r²SCAN on r²SCAN+rVV10 geometries gives a surface Al atom (bonded to 5 O; 2.4 Å below the adsorbate-free surface's top heavy atom; one of 2 alike) beside intact adsorbed pyridine on bare a-Al2O3 (adsorbed at a surface density of 0.90 × 10¹⁴ per cm²) (remark: one small patch, and a learned potential made the glass; a bond of the surface opens) a Bader charge of Al (ground state) of 2.49 e and a Bader charge of Al (with the core hole, counting its charge) of 2.95 e.
r²SCAN on r²SCAN+rVV10 geometries gives a surface Al atom (bonded to 3 N, and to N of the adsorbate; level with the adsorbate-free surface's top heavy atom) beside intact adsorbed Hf(NEtMe)4 on clean AlN(10-10) surface (adsorbed at a surface density of 0.59 × 10¹⁴ per cm²) (remark: partly dissociated, with a bond stretched by over 18%; at best metastable, as a reacted form is lower) a Bader charge of Al (ground state) of 2.40 e and a Bader charge of Al (with the core hole, counting its charge) of 2.66 e.
r²SCAN on r²SCAN+rVV10 geometries gives a surface Al atom (bonded to 9 Al, and to O of the adsorbate; 0.2 Å above the adsorbate-free surface's top heavy atom) beside intact adsorbed Si(OEt)4 on Al(111) (clean surface) (adsorbed at a surface density of 0.91 × 10¹⁴ per cm²) a Bader charge of Al (ground state) of 0.37 e and a Bader charge of Al (with the core hole, counting its charge) of -0.88 e.